Calculated properties

According to HSE06 on r2SCAN geometries, a Ga atom (bonded to 5 O; 2.96 Å from the defect) at an O vacancy holding two H (charge 0; as two H on metals; the missing O was bonded to 2 In, 1 Ga and 1 Zn; nearest metals Zn at 2.1 Å, In at 2.2 Å, Ga at 2.3 Å, In at 2.4 Å and In at 3.3 Å) in amorphous indium gallium zinc oxide with an atomic ratio of In:Ga:Zn = 1:2:1 (remark: such values missed their lab check; a learned potential made the glass; the sign means little, as η is near 1) has a C_Q (e²qQ/h) of ⁷¹Ga of 14.7 MHz.